Formula; Space group; System; Functional; Remark; Result
TaW2MoSe8 (tantalum tungsten molybdenum selenide); Pmm2, No. 25; neutral native tungsten interstitial (W(i)), 24 atoms per supercell; optB88-vdW; doubtful: the cells may differ in a second way, such as a distortion that only some of them made, so their differences needn't come from the stated change; density of states within about 0.4 eV of the Fermi level 0.254 states/eV per atom
ZrTi2Cr2N5 (zirconium titanium chromium nitride); R3m, No. 160; tin incorporated on the chromium sublattice (Sn(Cr)) (site 1 of 2), sublattice concentration 1/8; r2SCAN; -; "density of states within about 0.4 eV of the Fermi level 0.260 states/eV per atom; spin polarisation near the Fermi level -12.51 %; net spin moment of the cell 16.59 μB; largest spin moment on one atom 2.383 μB"
HfTi3N2; Amm2; -; PBEsol+SOC; -; density of states within about 0.4 eV of the Fermi level 0.516 states/eV per atom
Mg6SbAs3; R-3m; -; PBEsol; -; "density of states within about 0.4 eV of the Fermi level 0.108 states/eV per atom; shear modulus (Hill average) 29.19 GPa; Young's modulus (Hill average) 72.93 GPa; highest zone-centre vibration of the computed cell 340.5 cm⁻¹; Poisson's ratio (Hill average) 0.249; longitudinal speed of sound in a polycrystal 5.126 km/s"
Ta2W2Ge3Si5; Pm; neutral Ge-on-Si antisite (site 4 of 5), 24-atom cell; r2SCAN; -; density of states within about 0.4 eV of the Fermi level 0.235 states/eV per atom
Ca2InN (calcium indium nitride); P21/m, No. 11; sulfur incorporated on the nitrogen sublattice (S(N)), sublattice concentration 1/8; r2SCAN; -; density of states within about 0.4 eV of the Fermi level 0.220 states/eV per atom
Fe2B (diiron boride); I4/mcm, No. 140; nitrogen incorporated on the boron sublattice (N(B)), sublattice concentration 1/8; PBEsol; -; "density of states within about 0.4 eV of the Fermi level 0.855 states/eV per atom; spin polarisation near the Fermi level -12.49 %; net spin moment of the cell 27.59 μB; largest spin moment on one atom 1.796 μB"
Hf3C2N; C2/m; -; PBEsol; -; density of states within about 0.4 eV of the Fermi level 0.191 states/eV per atom
MgAlB4 (magnesium aluminum boride); Immm, No. 71; cadmium incorporated on the aluminum sublattice (Cd(Al)), sublattice concentration 1/4; r2SCAN; -; density of states within about 0.4 eV of the Fermi level 0.156 states/eV per atom
LaYCo4Au4As4; Pm; -; AM05; -; "density of states within about 0.4 eV of the Fermi level 0.781 states/eV per atom; spin polarisation near the Fermi level -15.46 %; largest spin moment on one atom 0.487 μB"
Hf3ZrC4 (hafnium zirconium carbide); Pm-3m, No. 221; -; r2SCAN; -; "density of states within about 0.4 eV of the Fermi level 0.126 states/eV per atom; shear modulus (Hill average) 189.0 GPa; Young's modulus (Hill average) 449.9 GPa; energy of mixing from HfC and ZrC in the Fm-3m structure 3.401 meV/atom"
Zr2Hf2C3N; R-3m, No. 166; neutral native carbon interstitial (C(i)), 32 atoms per supercell; PBEsol; -; density of states within about 0.4 eV of the Fermi level 0.211 states/eV per atom
Ag2MnSiO4; P-3m1; Pb substituting for Ag, under +3% of biaxial strain in the (0001) plane (on the ordered crystal's own axes), 12.5% Pb; PBEsol; -; "density of states within about 0.4 eV of the Fermi level 0.232 states/eV per atom; spin polarisation near the Fermi level -63.13 %; net spin moment of the cell 10.75 μB; largest spin moment on one atom 2.567 μB"
TaSiC2; P63mc; -; PBEsol; -; density of states within about 0.4 eV of the Fermi level 0.338 states/eV per atom
rutile-type ruthenium dioxide; -; fluorine incorporated on the oxygen sublattice (F(O)), 12.5% F doping; PBEsol; -; density of states within about 0.4 eV of the Fermi level 0.567 states/eV per atom
AcN; P63mc; Si substituting for N, 8.33% Si; r2SCAN; doubtful: a missing or small moment may come from starting with too little spin, or none; density of states within about 0.4 eV of the Fermi level 0.394 states/eV per atom
NbWS2Se2; P3m1; -; GFN1-xTB (tight binding); -; density of states within about 0.4 eV of the Fermi level 0.544 states/eV per atom
Ta3TiC4 (tantalum titanium carbide); Pm-3m, No. 221; chlorine incorporated on the carbon sublattice (Cl(C)) (next to 6 Ta), sublattice concentration 1/16; r2SCAN; -; density of states within about 0.4 eV of the Fermi level 0.288 states/eV per atom
CoNiSi4 (cobalt nickel silicide); P4/mmm, No. 123; silver incorporated on the nickel sublattice (Ag(Ni)), sublattice concentration 1/4; RPBE; -; density of states within about 0.4 eV of the Fermi level 0.201 states/eV per atom
MgSnAs2 (magnesium tin arsenide); R3m, No. 160; -; PBEsol; -; density of states within about 0.4 eV of the Fermi level 0.130 states/eV per atom
Hf-Nb compound HfNb2; P-3m1, No. 164; manganese incorporated on the hafnium sublattice (Mn(Hf)), 16.7% Mn doping; PBEsol; -; density of states within about 0.4 eV of the Fermi level 1.295 states/eV per atom
TiVO4 (titanium vanadium oxide); P-421m, No. 113; -; PW91; -; "density of states within about 0.4 eV of the Fermi level 0.373 states/eV per atom; spin polarisation near the Fermi level 92.31 %; largest spin moment on one atom 0.944 μB"
PtBiTe (platinum bismuth telluride); P213, No. 198; neutral tellurium antisite on the bismuth site (Te(Bi)), 24 atoms per supercell; SCAN; -; density of states within about 0.4 eV of the Fermi level 0.467 states/eV per atom
Co3Ni2Si10; C2/m; Fe substituting for Co (site 2 of 2), 1 in 6; LDA; -; density of states within about 0.4 eV of the Fermi level 0.268 states/eV per atom
corundum-type Ti2O3; R-3c; -; PBE; doubtful; density of states within about 0.4 eV of the Fermi level 0.506 states/eV per atom
Zr3TiPt4Si4 (zirconium titanium platinum silicide); Pm, No. 6; nickel incorporated on the platinum sublattice (Ni(Pt)) (site 4 of 4), sublattice concentration 1/8; r2SCAN; doubtful: the average over energy may be far from the value at the Fermi level itself, and can even change the other way; density of states within about 0.4 eV of the Fermi level 0.311 states/eV per atom
Hf3TiAl2C2; P3m1; -; PBE; -; density of states within about 0.4 eV of the Fermi level 0.344 states/eV per atom
Al6N5P; P3m1, No. 156; neutral vacancy on the aluminum sublattice (V(Al)) (site 1 of 6), 36 atoms per supercell; r2SCAN+rVV10; doubtful; density of states within about 0.4 eV of the Fermi level 0.154 states/eV per atom
Li-In compound Li5In4; P-3m1, No. 164; lead incorporated on the indium sublattice (Pb(In)) (next to 3 In and 11 Li), sublattice concentration 1/16; r2SCAN+rVV10; -; density of states within about 0.4 eV of the Fermi level 0.151 states/eV per atom
ZrTiN2; P4/mmm; neutral N vacancy (next to 2 Ti and 4 Zr), 32-atom cell; PBE; -; density of states within about 0.4 eV of the Fermi level 0.411 states/eV per atom
Si4GeC3; P-43m; P substituting for C, 1 in 12; PBE; -; density of states within about 0.4 eV of the Fermi level 0.051 states/eV per atom
HfSi2 (hafnium disilicide); Fddd, No. 70; -; PBE; -; density of states within about 0.4 eV of the Fermi level 0.322 states/eV per atom